First-principles data

AcUZrS6 (P-31c) was studied in r2SCAN+rVV10 shifted to the HSE06 gap, where its theoretical absorption threshold measured from the band-gap energy equals 0.54 eV, its direct optical absorption onset E_onset at 10 μm⁻¹ equals 3.43 eV, its direct absorption coefficient at 589 nm equals 0.00 per μm and its theoretical maximum power conversion efficiency of a 0.5 μm thick solar cell from direct absorption equals 4.6 %. RbTlCaCl6 (P312) was studied in r2SCAN+rVV10, where its average electron effective mass equals 1.10 m_e. C8H16N6S2 (C2/c) was studied in r2SCAN+rVV10, where its volume per atom equals 9 Å³/atom. SbO(PO4) (C2/c) was studied in DFT (r2SCAN), where its average QTAIM atomic volume of Sb equals 8.6 Å³, its average QTAIM atomic volume of P equals 2.7 Å³ and its average QTAIM atomic volume of O equals 15.1 Å³. LiGa(BO3)(OH)·H2O (Cc) was studied in r2SCAN+rVV10, where its G equals 20.7 GPa, its Young's modulus equals 52.8 GPa, its negative ratio of transverse to axial strain equals 0.28, its calculated density equals 2.44 g cm⁻³, its bulk modulus equals 27.2 GPa and its universal anisotropy factor AU equals 4.6. Within DFT (r2SCAN), SrCu2Ag3 (P6/mmm) is found to have a Cu 3d electron count per atom (filled states) of 9.9, an occupied Cu 3d band center relative to the Fermi level of -2.67 eV, an Ag 4d electron count per atom (filled states) of 9.9 and an occupied Ag 4d band center relative to the Fermi level of -5.16 eV. Cs4SrSn3Br12 (Im-3m) was studied in r2SCAN+rVV10, where its energy separation between the two highest valence bands equals 1.42 eV. RbInS2 (C2/c) was studied in r2SCAN+rVV10, where its average electron effective mass equals 0.31 m_e. Tl4TeCl2 (I-42d) was studied in r2SCAN+rVV10, where its electric field gradient Vzz at Tl equals -13.6 ×10²¹ V/m², its Tl-site field-gradient asymmetry parameter equals 0.63, its electric field gradient Vzz at Te equals -2.69 ×10²¹ V/m², its Te-site field-gradient asymmetry parameter equals 0.00, its electric field gradient Vzz at Cl equals -1.03 ×10²¹ V/m² and its Cl-site field-gradient asymmetry parameter equals 0.92. cubic perovskite CsVF3 was studied in hybrid DFT (HSE06), where its theoretical band gap Eg equals 4.9 eV. NpOsSi (Pnma) was studied in DFT (r2SCAN), where its density of states at the Fermi energy equals 0.64 per eV per atom. Ba2SnTe4 (P21/c) was studied in r2SCAN+rVV10, where its Ba 5p electron count per atom (filled states) equals 6.0, its centroid of the occupied Ba 5p PDOS (E_VBM = 0) equals -13.35 eV, its Sn 5s electron count per atom (filled states) equals 1.4, its centroid of the occupied Sn 5s PDOS (E_VBM = 0) equals -7.87 eV, its Sn 5p electron count per atom (filled states) equals 2.3 and its Te 5s electron count per atom (filled states) equals 1.8. Within r2SCAN+U, Sr3CoIrO6 (C2/c) is found to have a magnitude of the Co spin magnetic moment with spin-orbit coupling of 2.60 μB, a magnitude of the Ir spin magnetic moment with spin-orbit coupling of 0.40 μB and a total spin moment (SOC included) of 3.86 μB per formula unit. Within DFT (r2SCAN), La2Ni7 (R-3m) is found to have a N_5d(EF) of La in states/(eV·La atom) of 0.30, a N_4f(EF) of La in states/(eV·La atom) of 0.041 and a N_3d(EF) of Ni in states/(eV·Ni atom) of 0.63. Within DFT (r2SCAN), CaNiGeSi (Cmcm) is found to have a G of 51.7 GPa, a Young's modulus of 131 GPa, a negative ratio of transverse to axial strain of 0.27, a calculated density of 4.80 g cm⁻³, a bulk modulus of 92.5 GPa and a universal anisotropy factor AU of 0.31. Within DFT (r2SCAN), CaAg2RuF8 (P2/m) is found to have a G of 14.8 GPa, a Young's modulus of 38.4 GPa, a negative ratio of transverse to axial strain of 0.30, a calculated density of 4.86 g cm⁻³, a bulk modulus of 19.6 GPa and a universal anisotropy factor AU of 4.0.